DFT results

## gaseous Ta(OEt)⁺, quartet, cation of: ethoxotantalum
ωB97M-V//ωB97X-D3(BJ) results
remark: the doublet is spin-contaminated, so the true gap may differ much; a ground state's spin is unsure
electronic energy of the doublet relative to the quartet: 0.01 eV

## gaseous CoCp(N2)⁺, quartet, cation of: (cyclopentadienyl)(dinitrogen)cobalt
PBE0-D3(BJ)//ωB97X-D3(BJ) results
remark: the doublet is spin-contaminated, so the true gap may differ much
electronic energy of the doublet relative to the quartet: 0.36 eV

## gaseous MoCl(CO)2, name: dicarbonylchloromolybdenum
r2SCAN-D4//ωB97X-D3(BJ) results
remark: a ground state's spin is unsure
electronic energy of the doublet relative to the quartet: 0.04 eV

## gaseous ZrCpCl⁻, quartet, anion of: chloro(cyclopentadienyl)zirconium
PBE0-D3(BJ)//ωB97X-D3(BJ) results
remark: the doublet is spin-contaminated, so the true gap may differ much; a ground state's spin is unsure
electronic energy of the doublet relative to the quartet: 0.23 eV